Crystal; Symmetry; Theory; Magnetic moment [μB per atom]
BaBe2(BO3)F3; P6322, hexagonal; r2SCAN+rVV10; 0.00